Calculated properties

Formula & Symmetry & Case & Method & Remark & Result \\
\hline
CuAu-I ordered InGaAs2 & P-4m2 & neutral As vacancy, 32-atom cell, from the pure elements & MACE-MPA-0+D3(BJ) (machine-learned potential) & - & E_f 1.96 eV \\
Cu3Au-type PdAu3 & - & - & PET-MAD-S 1.6 (machine-learned potential) & - & isotropic shear modulus μ (Hill approximation) 28.82 GPa; VRH Young's modulus 79.99 GPa; mixing energy relative to Au and Pd in the Fm-3m structure -80.85 meV/atom \\
trigonal Sn2SiGe3 & P3m1 & neutral native Sn interstitial, 24-site supercell, all Δμ = 0 relative to the elemental phases & PBEsol & - & E_f 2.33 eV \\
Zr2N2O & Pnma & (001) surface, 4.2 Å film & PBEsol & - & E_surf 2.29 J m⁻² \\
molybdomenite (lead selenite) & - & - & rVV10 & - & CBM effective mass 0.48 m₀ \\
Hf2NbZr3C3N3 & P31m & - & PBEsol & - & electronic density of states near the Fermi level (within about 0.4 eV) 0.314 states/eV per atom \\
TaZnB4 & Pmmm & - & PBEsol & - & electronic density of states near the Fermi level (within about 0.4 eV) 0.166 states/eV per atom \\
orthorhombic iron vanadate & Cmcm & substitutional Sn impurity at the vanadium site, 1-in-6 replacement & PBE & not the ground state & unit cell dimension a 5.709 angstrom; cell length b 8.394 angstrom; c 6.213 angstrom; average distance from the dopant site to its 4 nearest neighbors 1.967 angstrom; relative change in volume per atom 0.480 % \\
tetragonal silica & I4/mcm & substitutional Sb impurity at the Si site, 1-in-8 replacement & RPBE+D3 & - & total spin magnetic moment of the cell 1 μ_B; largest local spin magnetic moment μ_spin 0.247 μ_B \\
rhombohedral ordered HgS0.2Te0.8 & R3m & - & PBE & - & unit cell dimension a 4.621 angstrom; c 56.52 angstrom \\
palladium & - & (110) surface slab, ≈8 Å thick, Pd → Cu substitution at the outermost Pd sites & PBE & - & electronic density of states near the Fermi level (within about 0.2 eV) 1.404 states/eV per atom \\
trigonal ordered Ga0.5Al0.5N & P3m1 & neutral N vacancy (next to 4 Ga), 32-site supercell, all Δμ = 0 relative to the elemental phases & PBE+D3(BJ) & doubtful: it includes the strain energy of another functional's geometry & E_f 3.61 eV \\